Calculated properties

1. V_In with added H near the a-HfO2/a-In2O3 interface, 3.0 angstroms inside the In2O3 (amorphous) from interface 1: TASK (remark: one site in one model; a metastable level in HSE06; the glass itself may hold the carrier; includes a wider rearrangement of the stack; a broken-symmetry spin state; its depth differs with its charge; the same calculation in HSE06 missed its lab check) trap energy ET − EV for the +4/+3 transition, with respect to the a-In2O3 valence band 0.07 eV, trap energy ET − EV for the +3/+2 transition, with respect to the a-In2O3 valence band 0.21 eV